DFT results

Q: What does r²SCAN give for an extra Al atom in amorphous SiOₓ with x = 1.75 (charge 0, mean over cells' lowest sites) (remark: this method missed its lab check; the glass is a bond-switching model)?
A: The first-neighbour distance of the Al atom is 1.69 Å.